Simulation summary

Task: estimate the r2SCAN meta-GGA result for the (101) face of B19 IrW (Pmma) (W termination above Ir).
Answer: scalar surface stress ½ Tr f (positive if tensile) 1.3 N/m

Task: estimate the r2SCAN+rVV10 result for the (100) surface of Cu(SCN)2 (P-1) (ending in S over C).
Answer: local magnetic moment of the topmost Cu atoms 0.47 Bohr magnetons

Q: What does HSE06 hybrid DFT give for the H interstitial in rhombohedral ZnMgTeSe (R3m)?
A: The charge-state transition level (+1/−1) referenced to the VBM is 1.02 eV and the charge-state transition level (+1/−1) under the CBM is 1.52 eV.

Q: What does DD-RSH-CAM give for Cu on C's site in 4H-SiC (P63mc) (site 2a at 0 0 0.19) (remark: further charges may be stable)?
A: The charge-state transition level (+3/+2) referenced to the VBM is 1.46 eV, the charge-state transition level (+3/+2) under the CBM is 1.89 eV, the charge-state transition level (+2/+1) referenced to the VBM is 1.51 eV, the charge-state transition level (+2/+1) under the CBM is 1.85 eV, the charge-state transition level (+1/0) referenced to the VBM is 2.00 eV and the charge-state transition level (+1/0) under the CBM is 1.36 eV.

Task: estimate the r2SCAN+rVV10 result for a neutral Ac vacancy defect in orthorhombic PtAc4Se3 (Cmmm) (4i, frac. coords. 0 0.25 0, μ_Ac at the Ac-rich limit).
Answer: formation energy E_f 2.55 eV

Task: estimate the r2SCAN+rVV10 result for Co2PtNb4Se12 (C2/m).
Answer: area-normalized exfoliation energy 22.3 meV Å⁻², energy cost per atom of exfoliating a layer 73 meV per atom, Φ_monolayer 5.34 eV, layer thickness z_max − z_min from atomic coordinates 5.22 Å and stacking period per layer in the parent crystal 6.55 Å

Task: estimate the HSE06 hybrid DFT result for the (001) face of orthorhombic Cu3Er2RbS5 (Cmcm) (RbCuS termination above S, from the bulk band edges) (remark: 4f levels left out).
Answer: CBM depth below vacuum 1.99 eV

Task: estimate the HSE06 hybrid DFT result for a substitutional P dopant paired with a substitutional Si dopant in Ge.
Answer: Eb for (P_Ge–Si_Ge)^+1 formed from P_Ge^+1 + Si_Ge^0 (isolated defects minus complex) 0.01 eV

Q: What does r2SCAN meta-GGA give for the (21-1) face of monoclinic Y13Gd3O24 (C2) (3 O termination above 3 O, 3 O, 3 O and Gd2Y4, from the bulk band edges)?
A: The CBM depth below vacuum is 1.60 eV.

Q: What does r2SCAN+rVV10 give for the (102) face of tetragonal SnSrF4 (P4/nmm) (F termination above F and F)?
A: The energy of occupied surface states above the valence band maximum is 0.44 eV and the scalar surface stress ½ Tr f (positive if tensile) is 0.8 N/m.

Q: What does r2SCAN meta-GGA give for the (11-22) surface of Ti6O (P-31c) (ending in 3 Ti over O)?
A: The E_surf is 2.07 J m-2.

Q: What does r2SCAN with HSE06 band edges give for Hg on Ag's site in AgHg2BS4 (Pmn21) (in the growth that favours it most)?
A: The defect formation energy E^f for a mid-gap Fermi level is 0.08 eV.

Task: estimate the r2SCAN with HSE06 band edges result for Mg on In's site in Cu2In2Se3S (C2).
Answer: charge-state transition level (0/−1) referenced to the VBM 0.04 eV and charge-state transition level (0/−1) under the CBM 0.84 eV

Task: estimate the r2SCAN meta-GGA result for the (001) face of monoclinic Ti2ZnSrO6 (C2/c) (a half layer of O termination above a half layer of O, Ti, O, SrZn, O, Ti, 2 O, 2 O and Ti).
Answer: outward shift δz of outer O atoms with respect to mid-slab -0.95 Å

Task: estimate the r2SCAN meta-GGA result for a single iridium impurity atom in Heusler SnCuRh2 (remark: it replaces Rh; with a chemical potential of -0.49 eV for the replaced atom).
Answer: dissolution energy from the elemental solute 0.15 eV

Task: estimate the r2SCAN with HSE06 band edges result for a native Ac interstitial in tetragonal AcSF (P4/nmm) (remark: further charges may be stable).
Answer: unpaired-electron count n_unp at a net charge of +3 0.00 and unpaired-electron count n_unp at a net charge of +2 1

Q: What does r2SCAN meta-GGA give for the (110) face of orthorhombic PdSr (Cmcm) (Sr termination above Pd)?
A: The outward shift δz of outer Sr atoms with respect to mid-slab is -0.14 Å.

Task: estimate the r2SCAN meta-GGA result for the (021) face of monoclinic Fe6Ge5 (C2/m) (Ge (out of 3 Ge) termination above 2 Ge (out of 3 Ge) and 2 Fe).
Answer: vacuum work function 4.80 eV

Task: estimate the r2SCAN+rVV10 result for the (101) face of orthorhombic CrAg2Te4 (Imma) (a half layer of Cr termination above Ag).
Answer: scalar surface stress ½ Tr f (positive if tensile) 0.1 N/m

Task: estimate the HSE06 hybrid DFT result for a Mg dopant on a Cu site in monoclinic GaCuOS (P2_1/c).
Answer: charge-state transition level (+1/0) referenced to the VBM 1.31 eV and charge-state transition level (+1/0) under the CBM 0.03 eV

Task: estimate the HSE06 hybrid DFT result for the (100) face of triclinic Mo5Cu4O17 (P-1) (a half layer of O termination above O, a half layer of O and O, from the bulk band edges).
Answer: ionisation energy 6.42 eV

Q: What does HSE06 hybrid DFT give for the (001) face of orthorhombic CoKCs2F6 (Immm) (a half layer of Cs termination above F, from the bulk band edges)?
A: The ionisation energy is 6.86 eV.

Task: estimate the r2SCAN+rVV10 with HSE06 band edges result for a native Sn interstitial in monoclinic Sn2TeSe6 (C2/m) (at the allowed chemical potentials that minimize its formation energy).
Answer: defect formation energy E^f for a mid-gap Fermi level 0.88 eV

Q: What does r2SCAN meta-GGA give for a random mixed crystal of Cu2ZnSiSe2S2 (Pmn2_1)?
A: The mean separation between nearest-neighbor copper and selenium atoms is 2.41 Å, the mean separation between nearest-neighbor copper and sulfur atoms is 2.29 Å, the mean separation between nearest-neighbor zinc and selenium atoms is 2.46 Å, the mean separation between nearest-neighbor zinc and sulfur atoms is 2.37 Å, the mean separation between nearest-neighbor silicon and selenium atoms is 2.29 Å and the mean separation between nearest-neighbor silicon and sulfur atoms is 2.16 Å.

Task: estimate the r2SCAN with HSE06 band edges result for interstitial H in La2SnS5 (Pbam).
Answer: charge-state transition level (+1/0) referenced to the VBM 0.59 eV and charge-state transition level (+1/0) under the CBM 0.01 eV

Task: estimate the r2SCAN+rVV10 result for the (10-1) face of monoclinic CaBaSiS4 (P2_1/m) (Ca termination above 3 S, from the bulk band edges).
Answer: CBM depth below vacuum 1.84 eV

Q: What does r2SCAN meta-GGA give for the (111) face of B2 GaCo (Pm-3m) (a half layer of Co termination above Ga)?
A: The vacuum work function is 4.54 eV.

Task: estimate the r2SCAN meta-GGA result for Al-vacancy-assisted migration of Al-site B in AlN (charge state -3).
Answer: migration barrier within the (0 0 1) plane 1.95 eV, highest transition state energy for dopant hopping 1.54 eV and upper-bound migration barrier for 3D percolation 2.23 eV

Task: estimate the r2SCAN+rVV10 with HSE06 band edges result for the H interstitial in rhombohedral MgGeTe2 (R-3m) (at the allowed chemical potentials that minimize its formation energy).
Answer: defect formation energy E^f for a mid-gap Fermi level 1.83 eV

Q: What does r2SCAN+rVV10 with HSE06 band edges give for a Nb dopant on a Mo site in hexagonal MoW2Se2S4 (P-6m2)?
A: The charge-state transition level (0/−1) referenced to the VBM is 0.11 eV and the charge-state transition level (0/−1) under the CBM is 1.37 eV.

Task: estimate the r2SCAN meta-GGA result for the (110) face of tetragonal Ga2Zr3 (P4/mbm) (a half layer of Zr termination above Zr).
Answer: outward shift δz of outer Zr atoms with respect to mid-slab -0.19 Å

Q: What does r2SCAN with HSE06 band edges give for a Ga vacancy defect in tetragonal Ga2MgSiN4 (I-42m)?
A: The charge-state transition level (−2/−3) referenced to the VBM is 2.92 eV and the charge-state transition level (−2/−3) under the CBM is 1.27 eV.